First-principles data

Within PBEsol, Al3V3N8 (Pm) (+1.5% biaxial strain in the (100) plane, other dimensions held) is found to have a ⟨d$_{NN}$⟩ of 1.810 Å, a minimum distance from V to its nearest neighbors of 1.711 Å and a longest center-to-vertex distance in the V coordination polyhedron of 2.258 Å.

GeZr$_3$O$_8$ (Amm2, orthorhombic) was studied in PBE0@PBE, where its calculated VBM–CBM gap equals 4.82 eV.

Within PBE, HgSiNP (P3m1, trigonal) is found to have a bulk modulus B$_0$ of 87 GPa.

A 2D slab of MoTe$_2$ was studied in PW91, where its ionisation energy equals 4.93 eV.

Within EAM (force field), WMo3 (P2/m) is found to have a polycrystalline shear modulus in the Voigt-Reuss-Hill approximation of 132.6 GPa and a modulus of elasticity (Hill average) of 344.9 GPa.

Within r2SCAN, AlSn (P$\bar{6}$m2, hexagonal) (-1.5% uniaxial strain along [0001]) is found to have an electronic density of states near the Fermi level (within about 0.2 eV) of 0.330 states/eV per atom and an applied uniaxial stress (σ > 0 for tension) of -1.696 GPa.

Within PET-OMat-S (machine-learned potential), Si$_8$C$_3$Ge$_5$ (Cm, monoclinic) (+1.2% biaxial strain in the (001) plane) is found to have a strain energy per atom of 3.212 meV atom⁻¹ and an average in-plane stress (tensile positive) of 2.424 GPa.

Within PBE, NbV$_3$O$_8$ (Cmmm, orthorhombic) is found to have an enthalpy of formation of -2.44 eV/atom.